| compound | space group | functional | energy of the lowest-lying other polymorph found by crystal structure prediction with respect to the given structure [meV atom⁻¹] |
|---|---|---|---|
| Ag₂CdSiTe₄ | I-4 | a search for other structures (r2SCAN, from learned potentials' guesses) | 7 |
| MgCdZn2Se4 | I-4 | a search for other structures (r2SCAN+rVV10, from learned potentials' guesses) | 2 |